First-principles data

PET-OMat-S (machine-learned potential) gives MgAg2Al2 in C2/m (at 1.5 GPa) a V/N of 18 Å³ per atom. DFT-LDA predicts that AuCs2As in Cmcm has a V/N of 32 Å³ per atom.